Computed values

| crystal | case | method | remark | barrier to migrate 10 Å from its lowest site [eV] |
|---|---|---|---|---|
| Bi interstitial in a-La₂O₃ | charge state q = +1, arithmetic mean over cells | HSE06 on r2SCAN geometries | not checked against measurements; a learned potential made the glass; a lower path may be missing; a saddle is unconfirmed; the glass settles at the lowest site, which raises the barrier | 6.57 |
| Co interstitial in a-ZrO₂ | charge state q = +2, arithmetic mean over cells | DD-PBE0 on r2SCAN geometries | not checked against measurements; a learned potential made the glass; a lower path may be missing | 2.90 |
| an extra Ru atom in hydrogenated amorphous silicon carbonitride (SiCN:H) with 39% H | charge 0, mean over cells | DD-PBE0 on r2SCAN geometries | not checked against measurements; the glass is a bond-switching model; a lower path may be missing | 2.73 |
| Co interstitial in a-Si₄O₅N₂ | charge state q = +1, arithmetic mean over cells | PBEsol on r2SCAN geometries | not checked against measurements; a learned potential made the glass | 1.81 |